Computed values

When the band of the Si-H stretch of SiH bonded to three Si (the lower in wavenumber of 2 such; 2 modes per cell) at the reacting site after the step Si-H* + Hf(NEtMe)4 → Si-Hf(NEtMe)3* + HNEtMe on H–Si(111) (one Si–H bond per surface Si) (A_cell = 1.2 nm²) is calculated with rev-vdW-DF2 (remark: the product may have lower forms), the harmonic wavenumber (intensity-weighted mean) is 2043 cm-1.

When an ordered monolayer of the alcohol C4H10O (R-OH → RO* + H*, R = butyl, H* on a surface anion) on bare (0001)-oriented α-Al2O3 substrate (areal density 2.56 nm⁻², 1-molecule supercell) is calculated with optB88-vdW on rev-vdW-DF2 geometries (remark: this kind of calculation missed its lab check; such changes were mostly too negative), the change in work function on coating (the step in the vacuum level, with no band bending) is -0.55 eV.

When a complex of H in an interstitial position and a substitutional N impurity at the O site (H_i–N_O) in m-zirconia (charge 0, at a 3-fold site of O, C1 symmetry, local vibrational mode: the highest of 2, mainly a stretch of N-H) is calculated with PBEsol at r2SCAN's lattice, the harmonic wavenumber is 3240 cm-1.

We ran r²SCAN on a C dangling bond (backed by three C, a C on a Si site of the top layer) near the interface of SiO2 on the polar faces of 4H-SiC (model 4) (0.9 Å into the 4H-SiC from interface 1, the Si face, (0001), of 4H-SiC against SiO2, total charge 0, reaction: C• + HCl → C-Cl + H) (remark: one path at one site in one model; not checked against measurements) and found that its energy of the initial state relative to the neutral dangling bond alone and HCl in the gas is 0.74 eV, its energy of the transition state relative to the neutral dangling bond alone and HCl in the gas is 2.11 eV, its energy of the final state relative to the neutral dangling bond alone and HCl in the gas is 2.04 eV and its reaction energy from separated reactants to separated products is 2.04 eV.